DFT results

Formula  Space group  System  Method  Remark  Result
Mg3Zn2Se5  I-4m2  -  GGA-PBEsol  -  lowest Γ-point phonon frequency excluding acoustic modes (imaginary reported as negative) 46.06 cm-1; mean clamped-ion dielectric constant 5.681; n∞ (orientational average) 2.383
Bi2CuGa3Te2  P-4m2, no. 115  -  r²SCAN  -  lowest Γ-point phonon frequency excluding acoustic modes (imaginary reported as negative) 33.26 cm-1; average κL at room temperature 9.228 W/m-K; phonon thermal conductivity perpendicular to the c-axis at room temperature 10.18 W/m-K; direction-averaged lattice contribution to the thermal conductivity at room temperature with every element isotopically pure 9.356 W/m-K
La4Sc  R-3m, no. 166  under an applied pressure of 1.5 GPa  GGA-PBEsol  -  lowest Γ-point phonon frequency excluding acoustic modes (imaginary reported as negative) 28.63 cm-1
Cd2In2S8Zn3  F222, no. 22  -3.6% (001) biaxial strain, out-of-plane dimension fixed  HSEsol  -  lowest Γ-point phonon frequency excluding acoustic modes (imaginary reported as negative) 34.48 cm-1
Cs2ScCl5  P4/mmm  -  GGA-PBEsol  -  lowest Γ-point phonon frequency excluding acoustic modes (imaginary reported as negative) 39.99 cm-1; mean clamped-ion dielectric constant 2.766; n∞ (orientational average) 1.663; double refraction (ne − no) 0.063
CaZrBi2  R-3m  -2.4% uniaxial strain along [1-100]  r²SCAN  -  lowest Γ-point phonon frequency excluding acoustic modes (imaginary reported as negative) 86.26 cm-1
L12 MnZn3  Pm-3m, no. 221  -  DFT-LDA  not the ground state; doubtful  lowest Γ-point phonon frequency excluding acoustic modes (imaginary reported as negative) 162.4 cm-1
CaZn3Se4  Pm  -  r²SCAN  -  lowest Γ-point phonon frequency excluding acoustic modes (imaginary reported as negative) 32.80 cm-1; mean clamped-ion dielectric constant 5.724; n∞ (orientational average) 2.393
2H-SiC  P63mc  +3.6% shear strain between [11-20] and [1-100]  Tersoff (force field)  -  lowest Γ-point phonon frequency excluding acoustic modes (imaginary reported as negative) 340.4 cm-1
CdPbSe4Sn2  P2/m, no. 10  biaxially strained by +1.6% in the (001) plane  PET-OMAD-S (machine-learned potential)  -  lowest Γ-point phonon frequency excluding acoustic modes (imaginary reported as negative) 33.73 cm-1
Al3CCr8  P422, no. 89  -  GGA-PBEsol  -  lowest Γ-point phonon frequency excluding acoustic modes (imaginary reported as negative) 79.57 cm-1
O6SSrZr  P312, no. 149  -  MACE-MPA-0 (machine-learned potential)  -  lowest Γ-point phonon frequency excluding acoustic modes (imaginary reported as negative) 68.00 cm-1
B3KS5  P1, no. 1  ε_[010] = -1.2%, uniaxial  HSE  -  lowest Γ-point phonon frequency excluding acoustic modes (imaginary reported as negative) 71.85 cm-1
cubic perovskite FeO3Sr  -  biaxially strained by -1.5% in the (110) plane  r²SCAN  -  lowest Γ-point phonon frequency excluding acoustic modes (imaginary reported as negative) 167.1 cm-1
Cu4HfRu  F-43m, no. 216  -  GGA-PBEsol  -  lowest Γ-point phonon frequency excluding acoustic modes (imaginary reported as negative) 116.0 cm-1; e-ph coupling constant 0.366; electronic MFP λe (T = 300 K) 2.968 nm
Cs3AuSeS  R3c  -  PET-OMAD-S (machine-learned potential)  -  lowest Γ-point phonon frequency excluding acoustic modes (imaginary reported as negative) 36.64 cm-1